DFT results

Calculations on HfCrPt4 in Pmmm with GGA-PBEsol (remark: not the ground state) yield a lowest zone-centre optic mode frequency (negative when imaginary) of 60.12 1/cm. With HSE06+D3, we obtain for Al2S2ClBr in Cm (biaxially strained by -1.2% in the (010) plane) a lowest zone-centre optic mode frequency (negative when imaginary) of 52.51 1/cm. Calculations on SrPd2In in P6_3/mmc with PET-OMat-S (machine-learned potential) yield a lowest zone-centre optic mode frequency (negative when imaginary) of 38.25 1/cm. With HSE, we obtain for ScHfZr3 in Cm (biaxially strained by +2.4% in the (001) plane) a lowest zone-centre optic mode frequency (negative when imaginary) of 60.95 1/cm. Calculations on BAl4As4Sb in Imm2 with GGA-PBEsol yield a lowest zone-centre optic mode frequency (negative when imaginary) of 48.25 1/cm, a direction-averaged lattice contribution to the thermal conductivity at 300 K of 14.62 W/(m·K) and a mean phonon thermal conductivity κ_ph at 300 K, excluding phonon-isotope scattering of 14.70 W/(m·K). Calculations on ZnIr2Sn2 in P-3m1 (in the MgIr2Sn2 lattice) with GGA-PBEsol yield a lowest zone-centre optic mode frequency (negative when imaginary) of 64.99 1/cm. With r²SCAN, we obtain for RuCuAl4 in P4/mcc (remark: doubtful) a lowest zone-centre optic mode frequency (negative when imaginary) of 78.03 1/cm. Calculations on rhombohedral graphite (C) (biaxially strained by -2.4% in the (0001) plane) with rev-vdW-DF2 yield a lowest zone-centre optic mode frequency (negative when imaginary) of 844.6 1/cm.